Simulation summary

Formula	Space group	Case	Functional	Remark	Result	measured
IrRbCs2Cl6	Fm-3m	-	r²SCAN	-	calculated minimum direct band gap 2.399 eV	-
PbThRb2SeS3	Pm	keeping the K2ThPbSeS3 lattice	r2SCANh+SOC	-	calculated minimum direct band gap 2.813 eV	-
TiNa2Cs2Te4	C222	-	HSE	-	calculated minimum direct band gap 2.211 eV; hole conductivity effective mass (directional harmonic mean) 0.915 m_0	-
Be2Cd2S3Se	R3m	-1.5% [1-100] uniaxial strain, lateral dimensions fixed	r2SCAN+rVV10	-	calculated minimum direct band gap 1.988 eV	-
AlIn2Sc3N6	P-3m1	-	HSE	-	calculated minimum direct band gap 3.521 eV	-
InAgTe2	I-42d	-	WC	doubtful: the gap is so narrow that the bands may be crossed or inverted	calculated minimum direct band gap 0.027 eV	smallest direct gap 1.12 eV (300 K, absorption)
NbCoPb	F-43m	on the lattice of NbIrPb	HSE	doubtful: the gap is so narrow that the bands may be crossed or inverted	calculated minimum direct band gap 1.054 eV	-
Cs2PtC2	P-3m1	-	rSCAN	-	calculated minimum direct band gap 1.457 eV	-